Calculated properties

## IrS4Sb (C2/m, No. 12)
r2SCAN+rVV10 results
hole density of states mass: 3.8 m_e
effective density of valence states at 300 K: 1.9e+20 per cm³
distance to the next valence band: 0.33 eV

## mercury tantalum iodide HgTaI6 (C2/m, No. 12)
r2SCAN+rVV10 results
hole density of states mass: 3.9 m_e
effective density of valence states at 300 K: 1.9e+20 per cm³
distance to the next valence band of its spin: 0.44 eV

## potassium pyruvate (C3H3KO3) (P2_1/c, No. 14)
r2SCAN+rVV10 results
hole density of states mass: 14 m_e
effective density of valence states at 300 K: 1.3e+21 per cm³
distance to the next valence band: 0.00 eV

## In2STe2 (C2/m, No. 12)
r2SCAN+rVV10 results
hole density of states mass: 1.3 m_e
effective density of valence states at 300 K: 3.9e+19 per cm³
distance to the next valence band: 0.16 eV

## copper(II) tetrachlorogallate (CuGa2Cl8) (P2_1/c, No. 14)
r2SCAN+rVV10 results
hole density of states mass: 5.8 m_e
effective density of valence states at 300 K: 3.5e+20 per cm³
distance to the next valence band of its spin: 0.00 eV
distance to the valence top of the other spin: 0.10 eV

## InRhF6 (C2/m)
r2SCAN+rVV10 results
hole density of states mass: 14 m_e
effective density of valence states at 300 K: 1.3e+21 per cm³
distance to the next valence band: 0.03 eV

## ZrF4 (Ccce)
r2SCAN+rVV10 results
hole density of states mass: 16 m_e
effective density of valence states at 300 K: 1.6e+21 per cm³
distance to the next valence band: 0.00 eV

## CaSb4O4(SO4)2(OH)2·2H2O (C2/c)
r2SCAN+rVV10 results
hole density of states mass: 7.5 m_e
effective density of valence states at 300 K: 5.2e+20 per cm³
distance to the next valence band: 0.01 eV

## cobalt indium titanium sulfide CoInTiS3 (P2_1/m, No. 11)
r²SCAN results
hole density of states mass: 4.4 m_e
effective density of valence states at 300 K: 2.3e+20 per cm³
distance to the next valence band of its spin: 0.13 eV

## CdAlBr4 (P-1)
r2SCAN+rVV10 results
hole density of states mass: 8.2 m_e
effective density of valence states at 300 K: 5.9e+20 per cm³
distance to the next valence band: 0.89 eV

## GeSe3TeZr (Cmc2_1, No. 36)
r2SCAN+rVV10 results
hole density of states mass: 0.82 m_e
effective density of valence states at 300 K: 1.9e+19 per cm³
distance to the next valence band: 0.10 eV

## C5H3CuIN3S (P2_1/c, No. 14)
r2SCAN+rVV10 results
hole density of states mass: 5.8 m_e
effective density of valence states at 300 K: 3.5e+20 per cm³
distance to the next valence band: 0.00 eV

## potassium vanadium iodide KVI4 (P-1, No. 2)
r2SCAN+U+rVV10 results
hole density of states mass: 2.0 m_e
effective density of valence states at 300 K: 6.9e+19 per cm³
distance to the next valence band of its spin: 0.07 eV

## Au2S3Si (Cmc2_1, No. 36)
r2SCAN+rVV10 results
hole density of states mass: 0.70 m_e
effective density of valence states at 300 K: 1.5e+19 per cm³
distance to the next valence band: 0.67 eV

## zinc dicyanamide (ZnC4N6) (Pnma, No. 62)
r2SCAN+rVV10 results
hole density of states mass: 15 m_e
effective density of valence states at 300 K: 1.4e+21 per cm³
distance to the next valence band: 0.00 eV

## Sn2TeSe (Pmc21)
r2SCAN+rVV10 results
hole density of states mass: 0.57 m_e
effective density of valence states at 300 K: 1.1e+19 per cm³
distance to the next valence band: 0.20 eV